First-principles data

α-cristobalite SiO$_{2}$(101) with a single-silanol density of 4.9 nm⁻², band of the antisymmetric deformation of CH3 bonded to Si (6 modes per cell) at the reacting site before the step O-SiMe3* + SiH2Cl2 → O-SiH2Cl* + SiMe3Cl (earlier: SiMe3(NMe2) binds at O-H and loses NMe2 as HNMe2), 1.6 nm² supercell / r²SCAN+rVV10 (remark: not checked against measurements) / infrared intensity per cell for polarization perpendicular to the surface: 8.4 km/mol